Within DFT (r2SCAN), ScY2AlO6 (R3) is found to have an electron effective mass of 2.05 m_e.
Within SCAN, Ba2TiSnO6 (P4/mmm) (-2% biaxial strain in the (110) plane) (remark: doubtful) is found to have an electron effective mass of 1.70 m_e.
Within DFT (r2SCAN), ordered Ga0.8In0.2N (R-3m) is found to have an electron effective mass of 0.24 m_e.
Within revPBE+D3(BJ), ordered CuIn0.5Ga0.5O2 (P2/m) (-3% uniaxial strain along [100], other dimensions held) is found to have an electron effective mass of 0.47 m_e.
BaAl2ZrO6 (P21/m) was studied in DFT (PBEsol), where its electron effective mass equals 0.66 m_e.
NaSbO3 (Cmcm) was studied in DFT (PBEsol), where its electron effective mass equals 0.48 m_e.
ordered BaAl2As0.5P1.5 (P21) (-1% uniaxial strain along [100]) was studied in DFT (PBE) (remark: doubtful: the k-points may have missed a band edge, or a crossing of bands), where its electron effective mass equals 0.61 m_e.
delafossite AgTaN2 (R-3m) (+1% biaxial strain in the (11-20) plane) was studied in DFT (r2SCAN), where its electron effective mass equals 0.36 m_e.